First-principles data

At the LAK on r2SCAN geometries level, an O atom (neighbours Ga at 1.80 Å (which has 3 O), Zn at 1.94 Å (5 O), In at 2.11 Å (6 O); 2.75 Å from the defect) at an O vacancy (charge +1; the missing O was bonded to 1 In, 1 Ga and 2 Zn; nearest metals Ga at 1.8 Å, Zn at 2.1 Å, In at 2.3 Å, Zn at 2.7 Å and Ga at 3.5 Å) in a-InGaZnO4 cooled at a rate of 270 × 10¹² K/s (remark: not checked against measurements; a learned potential made the glass; it may ionize in a larger cell; this form is never the stable one in HSE06) shows a Fermi contact coupling A_iso of ¹⁷O of -48.3 MHz, a principal ¹⁷O hyperfine coupling constant of smallest magnitude of -33.9 MHz, a principal ¹⁷O hyperfine coupling constant of intermediate magnitude of -34.2 MHz and a principal ¹⁷O hyperfine coupling constant of largest magnitude of -76.8 MHz.
At the r2SCAN level, an O atom (neighbours Zn at 2.11 Å (which has 4 O), In at 2.17 Å (4 O), In at 2.31 Å (6 O), In at 2.35 Å (6 O), In at 2.54 Å (4 O); 2.87 Å from the defect) at an O vacancy (charge +1; the missing O was bonded to 4 In; nearest metals In at 1.9 Å, In at 2.0 Å, In at 2.5 Å, Zn at 2.9 Å and In at 3.0 Å) in amorphous In-Zn-O with In:Zn = 1:2 (remark: not checked against measurements; a learned potential made the glass; it may ionize in a larger cell; this form is never the stable one in HSE06) shows a Fermi contact coupling A_iso of ¹⁷O of -86.0 MHz, a principal ¹⁷O hyperfine coupling constant of smallest magnitude of -68.0 MHz, a principal ¹⁷O hyperfine coupling constant of intermediate magnitude of -68.0 MHz and a principal ¹⁷O hyperfine coupling constant of largest magnitude of -123 MHz.
According to LAK on r2SCAN geometries, an O atom (neighbours Zn at 1.95 Å (which has 4 O), Zn at 1.96 Å (4 O), Zn at 1.96 Å (3 O), Zn at 2.08 Å (4 O); 2.51 Å from the defect) at interstitial H (charge 0; as H on metal; nearest metals Zn at 1.7 Å, Zn at 1.7 Å, Zn at 2.4 Å, Zn at 2.7 Å and Zn at 2.8 Å) in amorphous In-Zn-O with In:Zn = 1:5 (remark: a learned potential made the glass; this form is never the stable one in HSE06) has a Fermi contact coupling A_iso of ¹⁷O of -21.5 MHz, a principal ¹⁷O hyperfine coupling constant of smallest magnitude of -10.0 MHz, a principal ¹⁷O hyperfine coupling constant of intermediate magnitude of -10.3 MHz and a principal ¹⁷O hyperfine coupling constant of largest magnitude of -44.0 MHz.
According to HSE06 on r2SCAN geometries, an O atom (neighbours Ga at 1.94 Å (which has 5 O), In at 2.20 Å (5 O), In at 2.23 Å (6 O); H at 1.81 Å; 1.81 Å from the defect) with the most spin in its sphere at an O vacancy holding two H (charge +1; as two H on metals; the missing O was bonded to 1 In and 2 Ga; nearest metals Ga at 1.8 Å, In at 2.4 Å, In at 3.1 Å, Ga at 3.3 Å and Ga at 3.4 Å) in amorphous In-Ga-O with In:Ga = 1:2 (remark: a learned potential made the glass; this form is never the stable one in HSE06) has a Fermi contact coupling A_iso of ¹⁷O of -99.0 MHz, a principal ¹⁷O hyperfine coupling constant of smallest magnitude of -29.0 MHz, a principal ¹⁷O hyperfine coupling constant of intermediate magnitude of -31.0 MHz and a principal ¹⁷O hyperfine coupling constant of largest magnitude of -237 MHz.
According to HSE06 on r2SCAN geometries, an O atom (neighbours Ga at 1.93 Å (which has 3 O), Zn at 2.03 Å (4 O), In at 2.19 Å (5 O), In at 2.33 Å (7 O); 2.81 Å from the defect) at an O vacancy (charge +1; the missing O was bonded to 1 In, 1 Ga and 1 Zn; nearest metals Ga at 1.6 Å, In at 2.0 Å, Zn at 2.4 Å, Zn at 3.2 Å and Zn at 3.3 Å) in amorphous indium gallium zinc oxide with an atomic ratio of In:Ga:Zn = 1:1:2 (remark: not checked against measurements; a learned potential made the glass; this form is never the stable one in HSE06) has a Fermi contact coupling A_iso of ¹⁷O of -49.9 MHz, a principal ¹⁷O hyperfine coupling constant of smallest magnitude of -39.6 MHz, a principal ¹⁷O hyperfine coupling constant of intermediate magnitude of -40.0 MHz and a principal ¹⁷O hyperfine coupling constant of largest magnitude of -70.0 MHz.
According to r2SCAN, an O atom (neighbours In at 2.14 Å (which has 6 O), In at 2.15 Å (5 O), In at 2.20 Å (5 O), In at 2.53 Å (5 O); 2.52 Å from the defect) at an O vacancy (charge +1; the missing O was bonded to 3 In; nearest metals In at 2.0 Å, In at 2.0 Å, In at 2.2 Å, Ga at 3.5 Å and Zn at 3.7 Å) in amorphous indium gallium zinc oxide with an atomic ratio of In:Ga:Zn = 3:1:2 (remark: not checked against measurements; a learned potential made the glass; this form is never the stable one in HSE06) has a Fermi contact coupling A_iso of ¹⁷O of -75.2 MHz, a principal ¹⁷O hyperfine coupling constant of smallest magnitude of -67.0 MHz, a principal ¹⁷O hyperfine coupling constant of intermediate magnitude of -68.3 MHz and a principal ¹⁷O hyperfine coupling constant of largest magnitude of -90.4 MHz.
At the LAK on r2SCAN geometries level, an O atom (neighbours Zn at 1.90 Å (which has 3 O), Zn at 2.01 Å (4 O), In at 2.11 Å (4 O), In at 2.33 Å (6 O); 2.67 Å from the defect) at an O vacancy (charge +1; the missing O was bonded to 2 In and 2 Zn; nearest metals In at 2.1 Å, Zn at 2.2 Å, In at 2.3 Å, Zn at 2.5 Å and Zn at 3.5 Å) in amorphous indium gallium zinc oxide with an atomic ratio of In:Ga:Zn = 2:1:1 (remark: not checked against measurements; a learned potential made the glass; it may ionize in a larger cell; this form is never the stable one in HSE06) shows a Fermi contact coupling A_iso of ¹⁷O of -77.0 MHz, a principal ¹⁷O hyperfine coupling constant of smallest magnitude of -67.0 MHz, a principal ¹⁷O hyperfine coupling constant of intermediate magnitude of -67.0 MHz and a principal ¹⁷O hyperfine coupling constant of largest magnitude of -97.0 MHz.
According to LAK on r2SCAN geometries, an O atom (neighbours Ga at 1.86 Å (which has 5 O), Zn at 1.92 Å (4 O), Zn at 1.95 Å (3 O); 5.43 Å from the defect) at an O vacancy holding one H (charge 0; as H on metal; the missing O was bonded to 2 Ga and 2 Zn; nearest metals Zn at 1.9 Å, Zn at 2.0 Å, Ga at 2.4 Å, Ga at 2.4 Å and Zn at 3.1 Å) in amorphous Ga-Zn-O with Ga:Zn = 1:1 (remark: not checked against measurements; a learned potential made the glass; this form is never the stable one in HSE06) has a Fermi contact coupling A_iso of ¹⁷O of -48.6 MHz, a principal ¹⁷O hyperfine coupling constant of smallest magnitude of -39.3 MHz, a principal ¹⁷O hyperfine coupling constant of intermediate magnitude of -39.5 MHz and a principal ¹⁷O hyperfine coupling constant of largest magnitude of -66.8 MHz.
According to HSE06 on r2SCAN geometries, an O atom (neighbours Ga at 1.87 Å (which has 3 O), Ga at 1.88 Å (5 O), Zn at 2.26 Å (5 O), Zn at 2.37 Å (5 O); 2.94 Å from the defect) at an O vacancy holding one H (charge 0; as H on metal; the missing O was bonded to 1 In and 2 Ga; nearest metals Ga at 1.6 Å, Ga at 1.9 Å, In at 2.5 Å, Zn at 3.3 Å and In at 3.5 Å) in amorphous indium gallium zinc oxide with an atomic ratio of In:Ga:Zn = 1:3:2 (remark: not checked against measurements; a learned potential made the glass; it may ionize in a larger cell; this form is never the stable one in HSE06) has a Fermi contact coupling A_iso of ¹⁷O of -75.4 MHz, a principal ¹⁷O hyperfine coupling constant of smallest magnitude of -67.8 MHz, a principal ¹⁷O hyperfine coupling constant of intermediate magnitude of -68.4 MHz and a principal ¹⁷O hyperfine coupling constant of largest magnitude of -90.0 MHz.
According to HSE06 on r2SCAN geometries, an O atom (neighbours Zn at 1.93 Å (which has 3 O), Zn at 1.93 Å (4 O), Zn at 1.99 Å (4 O), Zn at 2.27 Å (4 O); 2.51 Å from the defect) at interstitial H (charge 0; as H on metal; nearest metals Zn at 1.7 Å, Zn at 1.9 Å, Ga at 2.9 Å, Zn at 3.6 Å and Ga at 3.7 Å) in amorphous Ga-Zn-O with Ga:Zn = 1:2 (remark: a learned potential made the glass; the structure isn't a minimum in HSE06; this form is never the stable one in HSE06) has a Fermi contact coupling A_iso of ¹⁷O of -31.1 MHz, a principal ¹⁷O hyperfine coupling constant of smallest magnitude of -6.3 MHz, a principal ¹⁷O hyperfine coupling constant of intermediate magnitude of -7.1 MHz and a principal ¹⁷O hyperfine coupling constant of largest magnitude of -79.8 MHz.
At the LAK on r2SCAN geometries level, an O atom (neighbours Ga at 1.85 Å (which has 4 O), Ga at 1.97 Å (5 O), Ga at 1.99 Å (5 O); 1.47 Å from the defect) at an O vacancy (charge +1; the missing O was bonded to 3 Ga; nearest metals Ga at 1.7 Å, Ga at 2.1 Å, Ga at 2.4 Å, Ga at 3.2 Å and Ga at 3.4 Å) in amorphous Ga2O3 (a-Ga2O3) (remark: not checked against measurements; a learned potential made the glass; this form is never the stable one in HSE06) shows a Fermi contact coupling A_iso of ¹⁷O of -110 MHz, a principal ¹⁷O hyperfine coupling constant of smallest magnitude of -97.0 MHz, a principal ¹⁷O hyperfine coupling constant of intermediate magnitude of -98.0 MHz and a principal ¹⁷O hyperfine coupling constant of largest magnitude of -137 MHz.
According to r2SCAN, an O atom (neighbours Ga at 1.87 Å (which has 4 O), Ga at 1.87 Å (3 O), Ga at 2.13 Å (5 O), In at 2.56 Å (6 O); 2.9 Å from the defect) at an O vacancy (charge +1; the missing O was bonded to 3 Ga and 1 Zn; nearest metals Ga at 1.7 Å, Ga at 2.0 Å, Ga at 2.4 Å, Zn at 2.6 Å and Ga at 3.6 Å) in amorphous In-Ga-Zn oxide (In:Ga:Zn = 1:4:1) (remark: not checked against measurements; a learned potential made the glass; this form is never the stable one in HSE06) has a Fermi contact coupling A_iso of ¹⁷O of -29.6 MHz, a principal ¹⁷O hyperfine coupling constant of smallest magnitude of -18.6 MHz, a principal ¹⁷O hyperfine coupling constant of intermediate magnitude of -18.8 MHz and a principal ¹⁷O hyperfine coupling constant of largest magnitude of -51.4 MHz.
At the LAK on r2SCAN geometries level, an O atom (neighbours Zn at 1.91 Å (which has 4 O), Ga at 1.93 Å (4 O), Zn at 2.14 Å (5 O), In at 2.15 Å (6 O); 3.28 Å from the defect) at an O vacancy (charge +1; the missing O was bonded to 1 In, 1 Ga and 1 Zn; nearest metals Ga at 2.0 Å, Zn at 2.0 Å, In at 2.9 Å, Ga at 3.1 Å and Ga at 3.2 Å) in amorphous indium gallium zinc oxide with an atomic ratio of In:Ga:Zn = 1:2:1 (remark: not checked against measurements; a learned potential made the glass; this form is never the stable one in HSE06) shows a Fermi contact coupling A_iso of ¹⁷O of -26.5 MHz, a principal ¹⁷O hyperfine coupling constant of smallest magnitude of -18.7 MHz, a principal ¹⁷O hyperfine coupling constant of intermediate magnitude of -18.8 MHz and a principal ¹⁷O hyperfine coupling constant of largest magnitude of -42.2 MHz.
At the r2SCAN level, an O atom (neighbours Ga at 1.88 Å (which has 4 O), In at 2.05 Å (5 O), In at 2.23 Å (6 O); 2.46 Å from the defect) at an O vacancy (charge +1; the missing O was bonded to 1 In and 2 Ga; nearest metals Ga at 1.7 Å, Ga at 2.0 Å, In at 2.3 Å, In at 3.5 Å and In at 3.5 Å) in amorphous In-Ga-O with In:Ga = 1:1 (remark: not checked against measurements; a learned potential made the glass; this form is never the stable one in HSE06) shows a Fermi contact coupling A_iso of ¹⁷O of -63.4 MHz, a principal ¹⁷O hyperfine coupling constant of smallest magnitude of -52.7 MHz, a principal ¹⁷O hyperfine coupling constant of intermediate magnitude of -53.5 MHz and a principal ¹⁷O hyperfine coupling constant of largest magnitude of -84.0 MHz.